DFT results

DFT (r2SCAN) run on Sc3CuAl3Si2 (space group P-62m, no. 189) finished: per-atom electron population of the occupied Sc(3d) states = 2.0, occupied Sc 3d band center relative to the Fermi level = -2.22 eV, per-atom electron population of the occupied Cu(3d) states = 9.7, occupied Cu 3d band center relative to the Fermi level = -4.23 eV, per-atom electron population of the occupied Al(3p) states = 2.4, occupied Al 3p band center relative to the Fermi level = -3.89 eV
DFT (r2SCAN) run on Y2PSe (space group Pmmn) finished: per-atom electron population of the occupied Y(4d) states = 2.1, per-atom electron population of the occupied P(3p) states = 4.0, occupied P 3p band center relative to the Fermi level = -3.41 eV, per-atom electron population of the occupied Se(4p) states = 4.7, occupied Se 4p band center relative to the Fermi level = -4.89 eV
DFT (r2SCAN) run on BaPd2GaSn (space group P4/nmm, no. 129) finished: per-atom electron population of the occupied Ga(4p) states = 2.2, occupied Ga 4p band center relative to the Fermi level = -2.40 eV, per-atom electron population of the occupied Sn(5s) states = 1.5, occupied Sn 5s band center relative to the Fermi level = -7.20 eV, per-atom electron population of the occupied Sn(5p) states = 2.8, occupied Sn 5p band center relative to the Fermi level = -2.77 eV
r2SCAN+rVV10 run on C9H16N2O3 (space group P-1, no. 2) finished: per-atom electron population of the occupied N(2p) states = 3.0, centre of gravity of the occupied N 2p states with respect to the top of the valence band = -6.13 eV
DFT (r2SCAN) run on PdAg2F (space group P-6m2, no. 187) finished: per-atom electron population of the occupied Pd(4d) states = 9.4, occupied Pd 4d band center relative to the Fermi level = -1.92 eV, per-atom electron population of the occupied Ag(4d) states = 9.9, occupied Ag 4d band center relative to the Fermi level = -3.56 eV, per-atom electron population of the occupied F(2p) states = 5.7, occupied F 2p band center relative to the Fermi level = -4.48 eV
DFT (r2SCAN) run on LaEu2PdPt2Pb3 (space group Amm2, no. 38) finished: per-atom electron population of the occupied Eu(4f) states = 6.8, occupied Eu 4f band center relative to the Fermi level = -0.32 eV, per-atom electron population of the occupied Pd(4d) states = 9.3, occupied Pd 4d band center relative to the Fermi level = -3.18 eV, per-atom electron population of the occupied Pt(5d) states = 9.0, occupied Pt 5d band center relative to the Fermi level = -3.06 eV
DFT (r2SCAN) run on Ti2FeCoRh2Al2 (space group P-4m2, no. 115) finished: per-atom electron population of the occupied Ti(3d) states = 2.8, occupied Ti 3d band center relative to the Fermi level = -2.75 eV, per-atom electron population of the occupied Fe(3d) states = 7.0, occupied Fe 3d band center relative to the Fermi level = -1.77 eV, per-atom electron population of the occupied Co(3d) states = 7.9, occupied Co 3d band center relative to the Fermi level = -2.33 eV
DFT (r2SCAN) run on YRhCuAu (space group Pmmm, no. 47) finished: per-atom electron population of the occupied Au(5d) states = 9.6, occupied Au 5d band center relative to the Fermi level = -5.49 eV
DFT (r2SCAN) run on BaMg6Ge2 (space group P4/mmm) finished: per-atom electron population of the occupied Ba(5p) states = 6.0, occupied Ba 5p band center relative to the Fermi level = -13.79 eV, per-atom electron population of the occupied Ge(4s) states = 1.7, occupied Ge 4s band center relative to the Fermi level = -8.30 eV, per-atom electron population of the occupied Ge(4p) states = 4.0, occupied Ge 4p band center relative to the Fermi level = -2.28 eV
r2SCAN+rVV10 run on SrAl2Te4 (space group I422, no. 97) finished: per-atom electron population of the occupied Al(3p) states = 1.8, per-atom electron population of the occupied Te(5s) states = 1.7, centre of gravity of the occupied Te 5s states with respect to the top of the valence band = -10.42 eV, per-atom electron population of the occupied Te(5p) states = 4.6, centre of gravity of the occupied Te 5p states with respect to the top of the valence band = -1.88 eV
DFT (r2SCAN) run on Mn3Pt (space group Pmmn) finished: per-atom electron population of the occupied Mn(3d) states = 5.5, occupied Mn 3d band center relative to the Fermi level = -3.36 eV, per-atom electron population of the occupied Pt(5d) states = 9.1, occupied Pt 5d band center relative to the Fermi level = -3.89 eV
DFT (r2SCAN) run on Ca3Y3N5 (space group P-1) finished: per-atom electron population of the occupied Y(4d) states = 1.6, centre of gravity of the occupied Y 4d states with respect to the top of the valence band = -1.53 eV, per-atom electron population of the occupied N(2p) states = 4.4, centre of gravity of the occupied N 2p states with respect to the top of the valence band = -1.14 eV
r2SCAN+rVV10 run on Tl2PbZrTe4 (space group C2/c, no. 15) finished: per-atom electron population of the occupied Zr(4d) states = 2.7, centre of gravity of the occupied Zr 4d states with respect to the top of the valence band = -3.05 eV, per-atom electron population of the occupied Te(5s) states = 1.7, centre of gravity of the occupied Te 5s states with respect to the top of the valence band = -11.48 eV, per-atom electron population of the occupied Te(5p) states = 4.4, centre of gravity of the occupied Te 5p states with respect to the top of the valence band = -2.83 eV
DFT (r2SCAN) run on Ti3NbRh4 (space group Pmma) finished: per-atom electron population of the occupied Ti(3d) states = 2.7, occupied Ti 3d band center relative to the Fermi level = -2.37 eV, per-atom electron population of the occupied Nb(4d) states = 4.2, occupied Nb 4d band center relative to the Fermi level = -2.83 eV, per-atom electron population of the occupied Rh(4d) states = 8.3, occupied Rh 4d band center relative to the Fermi level = -3.30 eV
r2SCAN+rVV10 run on Ba2RhPt3Bi4 (space group P-4m2, no. 115) finished: per-atom electron population of the occupied Bi(6s) states = 1.8, occupied Bi 6s band center relative to the Fermi level = -11.35 eV, per-atom electron population of the occupied Bi(6p) states = 3.5, occupied Bi 6p band center relative to the Fermi level = -3.45 eV
DFT (r2SCAN) run on calcium sulphite (space group Ama2, no. 40) finished: per-atom electron population of the occupied S(3p) states = 2.1, centre of gravity of the occupied S 3p states with respect to the top of the valence band = -5.45 eV, per-atom electron population of the occupied O(2p) states = 5.0, centre of gravity of the occupied O 2p states with respect to the top of the valence band = -3.64 eV
DFT (r2SCAN) run on B19 VPt (space group Pmma, no. 51) finished: per-atom electron population of the occupied V(3d) states = 3.9, occupied V 3d band center relative to the Fermi level = -1.94 eV, per-atom electron population of the occupied Pt(5d) states = 8.9, occupied Pt 5d band center relative to the Fermi level = -4.17 eV
DFT (r2SCAN) run on NbNiRh (space group Amm2, no. 38) finished: per-atom electron population of the occupied Nb(4d) states = 4.2, occupied Nb 4d band center relative to the Fermi level = -3.08 eV, per-atom electron population of the occupied Ni(3d) states = 8.8, occupied Ni 3d band center relative to the Fermi level = -2.08 eV, per-atom electron population of the occupied Rh(4d) states = 8.2, occupied Rh 4d band center relative to the Fermi level = -3.27 eV
DFT (r2SCAN) run on Mg5Pd4Al (space group P4/mmm, no. 123) finished: per-atom electron population of the occupied Pd(4d) states = 9.7, occupied Pd 4d band center relative to the Fermi level = -3.27 eV, per-atom electron population of the occupied Al(3p) states = 2.9, occupied Al 3p band center relative to the Fermi level = -3.08 eV
DFT (r2SCAN) run on V5Mo4Cr (space group P4/mmm, no. 123) finished: per-atom electron population of the occupied V(3d) states = 3.9, occupied V 3d band center relative to the Fermi level = -1.60 eV, per-atom electron population of the occupied Mo(4d) states = 5.4, occupied Mo 4d band center relative to the Fermi level = -2.17 eV, per-atom electron population of the occupied Cr(3d) states = 5.2, occupied Cr 3d band center relative to the Fermi level = -1.60 eV
DFT (r2SCAN) run on Ba3Pd8In (space group R3m, no. 160) finished: per-atom electron population of the occupied In(5p) states = 1.7, occupied In 5p band center relative to the Fermi level = -2.92 eV
DFT (r2SCAN) run on BaAl2GeS6 (space group P1, no. 1) finished: per-atom electron population of the occupied S(3p) states = 4.8, centre of gravity of the occupied S 3p states with respect to the top of the valence band = -1.93 eV
r2SCAN+rVV10 run on Y4PTe3 (space group I4/mmm, no. 139) finished: per-atom electron population of the occupied Y(4d) states = 2.2, per-atom electron population of the occupied P(3p) states = 4.0, occupied P 3p band center relative to the Fermi level = -3.33 eV, per-atom electron population of the occupied Te(5s) states = 1.6, occupied Te 5s band center relative to the Fermi level = -12.93 eV, per-atom electron population of the occupied Te(5p) states = 4.5
r2SCAN+U run on Ba2CuOsO6 (space group I4/mmm) finished: per-atom electron population of the occupied O(2p) states = 5.1, occupied O 2p band center relative to the Fermi level = -3.64 eV
r2SCAN+U+rVV10 run on NaInTiCl6 (space group P312, no. 149) finished: per-atom electron population of the occupied In(5s) states = 1.9, centre of gravity of the occupied In 5s states with respect to the top of the valence band = -2.25 eV, per-atom electron population of the occupied In(5p) states = 0.8, per-atom electron population of the occupied Ti(3d) states = 2.3, per-atom electron population of the occupied Cl(3p) states = 5.4, centre of gravity of the occupied Cl 3p states with respect to the top of the valence band = -3.28 eV
DFT (r2SCAN) run on Ag2SbS3 (space group Immm, no. 71) finished: per-atom electron population of the occupied Ag(4d) states = 9.8, occupied Ag 4d band center relative to the Fermi level = -3.60 eV, per-atom electron population of the occupied Sb(5s) states = 1.8, occupied Sb 5s band center relative to the Fermi level = -8.95 eV, per-atom electron population of the occupied Sb(5p) states = 2.3, per-atom electron population of the occupied S(3p) states = 4.7
DFT (r2SCAN) run on Ba3(BH4)3(BO3) (space group Cmc2_1, no. 36) finished: per-atom electron population of the occupied O(2p) states = 5.2, centre of gravity of the occupied O 2p states with respect to the top of the valence band = -1.98 eV
r2SCAN+U run on K2CeMnO4 (space group P2/m) finished: per-atom electron population of the occupied Mn(3d) states = 5.2, centre of gravity of the occupied Mn 3d states with respect to the top of the valence band = -2.62 eV, per-atom electron population of the occupied O(2p) states = 5.0, centre of gravity of the occupied O 2p states with respect to the top of the valence band = -2.56 eV
DFT (r2SCAN) run on BaSrAuGe3 (space group Fmmm, no. 69) finished: per-atom electron population of the occupied Ge(4p) states = 3.4, occupied Ge 4p band center relative to the Fermi level = -2.76 eV
r2SCAN+rVV10 run on Cs2Cu2HfSe4 (space group C222, no. 21) finished: per-atom electron population of the occupied Cs(5p) states = 6.0, centre of gravity of the occupied Cs 5p states with respect to the top of the valence band = -8.60 eV, per-atom electron population of the occupied Cu(3d) states = 9.8, centre of gravity of the occupied Cu 3d states with respect to the top of the valence band = -1.54 eV, per-atom electron population of the occupied Hf(5d) states = 3.0, per-atom electron population of the occupied Se(4p) states = 4.8
DFT (r2SCAN) run on CaIn2 (space group Imma, no. 74) finished: per-atom electron population of the occupied In(5s) states = 1.2, occupied In 5s band center relative to the Fermi level = -6.10 eV, per-atom electron population of the occupied In(5p) states = 2.5, occupied In 5p band center relative to the Fermi level = -2.80 eV
DFT (r2SCAN) run on PrPt4In (space group F-43m, no. 216) finished: per-atom electron population of the occupied Pr(5d) states = 2.3, occupied Pr 5d band center relative to the Fermi level = -3.57 eV, per-atom electron population of the occupied Pt(5d) states = 9.0, occupied Pt 5d band center relative to the Fermi level = -3.43 eV, per-atom electron population of the occupied In(5s) states = 1.3, occupied In 5s band center relative to the Fermi level = -5.49 eV